DFT results

Compound; Space group; Case; Method; Result; lab value
BaSrH₃Cl; No. 156; -; HSE; theoretical E_g^dir 3.25 eV; -
cubic arsenic trioxide; -; -; r²SCAN+rVV10; net spin moment 0.00 μ_B/atom; -
Li₄PbO₄ (lithium orthoplumbate); No. 215; -; HSE; theoretical band gap 3.18 eV; -
AuCd; No. 199; -; r²SCAN; "mass density 12.85 g cm⁻³; energy relative to the most stable decomposition products 64 meV atom⁻¹; cohesive energy 2.40 eV atom⁻¹; DOS at the Fermi level 0.22 per eV per atom"; AuCd (trigonal, P31m): density = 14.02 g/cm³ (298 K, X-ray density, X-ray diffraction)
Lu₄Ni₃O₉; No. 12; -; r²SCAN; "mass density 9.30 g cm⁻³; energy relative to the most stable decomposition products 120 meV atom⁻¹; cohesive energy 6.28 eV atom⁻¹"; -
Nd₂CoPtO₆; No. 14; -; r²SCAN+U; volume 12.3 Å^3/atom; -
Ba2BiAcO6; Fm-3m; -; HSE; theoretical band gap 3.61 eV; -
Lu₂Cr₂O₇; No. 88; -; r²SCAN+U; volume 10.8 Å^3/atom; -
ZrTiB4; Cmmm; -; r²SCAN; net spin moment 0.00 μ_B/atom; -
MgTi₄Pd₄Al; No. 123; -; r²SCAN; net spin moment 0.00 μ_B/atom; -
ScTaAl₄; No. 216; -; r²SCAN; volume 16.6 Å^3/atom; -
MgTi₂Pd₂; No. 139; -; r²SCAN; ΔE_f -0.57 eV atom⁻¹; -
K2NiF4-type Sr₂CoO₄; -; -; r²SCAN+rVV10; ΔE_f -2.37 eV atom⁻¹; -
Ta₈GeTe; No. 129; -; GGA-PBE; "mass density 14.17 g cm⁻³; energy relative to the most stable decomposition products 76 meV atom⁻¹; cohesive energy 7.22 eV atom⁻¹; DOS at the Fermi level 0.85 per eV per atom"; -
LiSrP; No. 189; -; GGA-PBE; volume 22.5 Å^3/atom; -
CaFe2Se4; I422; -; r²SCAN; ΔE_f -0.89 eV atom⁻¹; -
RbAl(CO₃)₂; No. 166; -; r²SCAN+rVV10; ΔE_f -2.10 eV atom⁻¹; -
(NH₄)₂MoCl₆; No. 139; -; r²SCAN+rVV10; net spin moment 0.00 μ_B/atom; -
Si₄HBr; No. 156; -; optB86b-vdW; theoretical E_g^dir 1.65 eV; -
RbFeCl₃; No. 214; -; r²SCAN; net spin moment 0.00 μ_B/atom; -
CsTlTe₂; No. 119; -; r²SCAN; volume 42.1 Å^3/atom; -
EuCdSi; No. 194; -; r²SCAN; "largest local moment 6.86 μB; saturation magnetization 1.11 T; magnitude of the spin polarization at the Fermi level 94 %; energy by which FM order is favored over the best competing order 14 meV per magnetic atom"; -
Sr₃BiCrO₃; No. 176; -; r²SCAN; "largest local moment 2.22 μB; saturation magnetization 0.00 T"; -
CoAlO₃; No. 161; no spin; r²SCAN+U; mass density 5.23 g cm⁻³; -